- C54 titanium digermanide, (100) slab, 6.3 Å film: MACE-MPA-0 (machine-learned potential) surface energy σ 1.5 J/m2
- rock salt aluminum nitride, Ga substituting for Al (Ga_Al), 1 in 27: PBE0@PBE theoretical maximum bandgap in the neighbourhood of the Fermi energy 6.189 eV, theoretical electronic gap between occupied and empty levels 6.189 eV; vs measured: undoped AlN (P63mc): band gap = 6.02 eV (298 K, direct)
- r-boron nitride (space group R3m, rhombohedral), sheet, 2 layers: DFT-LDA (remark: doubtful) valence band maximum below the vacuum level 6.0 eV
- Sr2MnO4 (space group I4/mmm, tetragonal), (001) slab, 18.8 Å film: AM05 (remark: not the ground state; doubtful: it includes the strain energy of another functional's geometry) surface energy σ 0.6 J/m2